First-principles data

Task: estimate the optB88-vdW result for As₈Te₃ (R3̄m) (remark: doubtful: it includes the strain energy of another functional's geometry).
Answer: formation enthalpy 0.07 eV per atom

Q: What does GGA-PBEsol give for Sr2Pt4AgBi3 (P-4m2)?
A: The formation enthalpy is -0.47 eV per atom.

Q: What does r²SCAN give for La₂CdS₄ (Fd3̄m)?
A: The formation enthalpy is -1.93 eV per atom.

Task: estimate the LDA result for Ba2Ag3Se2S2 (I4/mmm) (remark: doubtful: it includes the strain energy of another functional's geometry).
Answer: formation enthalpy -0.96 eV per atom